Simulation summary

[DFT-r2SCAN] orthorhombic Nb8LiO9 [Pmmm]: net moment = 0.00 μB per atom
[DFT-r2SCAN] monoclinic SbB3O6 [Cc]: net moment = 0.00 μB per atom
[DFT-r2SCAN] tetragonal Al2Ir6Sc6CsTe2 [P-4m2] (remark: the magnetic order is undecided): net moment = 0.03 μB per atom
[HSEsol] orthorhombic Li3I2Br [Cmc21]: net moment = 0.00 μB per atom
[DFT-r2SCAN] Ti4SiB7 [Pmmm] (remark: the magnetic order is undecided): net moment = 0.00 μB per atom
[r2SCAN+rVV10] Mg20Sb13 [P-1]: net moment = 0.00 μB per atom
[r2SCAN+rVV10] rhombohedral CuRhSr2 [R3m]: net moment = 0.00 μB per atom
[HSE06+D3] orthorhombic lead uranate [Pbcm]: net moment = 0.00 μB per atom
[HSE06+D3] tetragonal cadmium diarsenide [I4122]: net moment = 0.00 μB per atom
[r2SCAN+rVV10] monoclinic RaB2O4 [C2/m]: net moment = 0.00 μB per atom
[DFT-r2SCAN] monoclinic Sn4Al7Mg4Na15O30 [C2]: net moment = 0.00 μB per atom
[DFT-r2SCAN] monoclinic TlCd2O5B [P2/m]: net moment = 0.00 μB per atom